{"formula": "monoclinic As2O8SrZn2", "sg": "#14", "xc": "HSE06 hybrid DFT", "computed band gap [eV]": 5.08}
{"formula": "monoclinic Cd2FO4P", "sg": "#15", "xc": "r2SCAN shifted to the HSE06 gap", "n(0)": 1.69, "optical permittivity ε_opt": 2.85, "index of refraction n for 589 nm light": 1.70, "long-wavelength birefringence": 0.019, "birefringence at 589 nm": 0.021, "Abbe number": 58}